Computed values

crystal & space group & system & method & remark & result \\
\hline
orthorhombic BeSiN2 & Pna21 & - & DD-RSH-CAM & - & calculated excess of the least direct gap over the band gap by DD-RSH-CAM 0.17 eV \\
NiCuBe$_2$ & Fm-3m & - & r²SCAN & - & net magnetic moment 0.00 μB/atom \\
CaBiN & Cmcm & - & r2SCAN+rVV10 & - & density 6.59 g/cm³; energy above competing phases 227 meV/atom; cohesive energy 3.67 eV/atom; states at Fermi level 0.31 per eV per atom \\
AgHgVO4 & Fdd2 & - & r²SCAN & - & density 6.91 g/cm³; energy above competing phases 6 meV/atom; cohesive energy 4.21 eV/atom \\
HfMo$_2$N$_4$ & Pnnm & - & r²SCAN & - & volume 11.2 Å³/atom \\
MgTaNb$_2$ & P4/nmm & - & r2SCAN+rVV10 & - & net magnetic moment 0.00 μB/atom \\
OsTeS & P2$_1$3 & - & r2SCAN+rVV10 & - & formation energy -0.26 eV/atom \\
Zn$_8$(SeO$_5$)(SeO$_4$)$_7$ & P1 & (20-1) surface plane & r²SCAN & may be polar & surface energy 0.40 J/m2 \\
TiTaMo$_2$ & Fm-3m & - & r²SCAN & - & density 10.79 g/cm³; energy above competing phases 56 meV/atom; cohesive energy 6.08 eV/atom; states at Fermi level 1.19 per eV per atom \\
CoAuO$_2$ & P6$_3$/mmc & (0001) surface plane, no spin & r2SCAN+rVV10 & - & surface energy 2.53 J/m2 \\
Bi2Cr3O12 & C2/c & - & r2SCAN+rVV10 & - & energy above competing phases 3 meV/atom \\
PbBiCuO2Se & P4/nmm & (001) surface & r2SCAN+rVV10 & - & ionization energy 2.83 eV \\
Cs5Ba4Nb4O16 & Cmcm & - & r2SCAN+rVV10 & - & calculated band gap 0.00 eV \\
FeSi5(P2O7)6 & P-1 & - & r²SCAN & - & density 2.96 g/cm³; energy above competing phases 21 meV/atom; cohesive energy 5.52 eV/atom \\
GaAlN$_2$ & Pna2$_1$ & (320) surface plane & r2SCAN+rVV10 & - & surface energy 2.45 J/m2 \\
BaMgO$_2$ & P3$_1$21 & (10-10) surface plane & r²SCAN & - & surface energy 1.05 J/m2 \\
Re3C2 & R-3m & - & r²SCAN & - & density 17.74 g/cm³; energy above competing phases 127 meV/atom; cohesive energy 7.52 eV/atom; states at Fermi level 0.28 per eV per atom \\
(H$_3$O)PbFe$_5$(HSO$_4$)$_6$(SO$_4$)$_6$ & P1 & - & r2SCAN+U+rVV10 & - & shear modulus 18 GPa; Young's modulus 44 GPa \\
Li$_6$Nb$_5$WOF$_{35}$ & P1 & - & optB86b-vdW & - & formation energy -3.11 eV/atom \\
Ni3RhPt2 & P2/m & - & r²SCAN & - & largest atomic moment 1.01 μB; magnetisation 0.64 T; size of the spin polarisation at Fermi level 54 %; lead of parallel spins over the best other order 23 meV per magnetic atom \\
Zr$_3$Ir$_3$SiP$_2$ & Pnma & - & r²SCAN & - & bulk modulus 226 GPa \\
BaIn4O7 & C2/c & (110) surface & r²SCAN & - & surface energy 0.92 J/m2 \\
perovskite CdTiO$_3$ & Pnma & (100) surface plane & r²SCAN & - & surface energy 1.12 J/m2 \\
Ni$_6$GeP$_2$ & P-62c & (10-12) surface plane, no spin & r²SCAN & - & work function 4.72 eV \\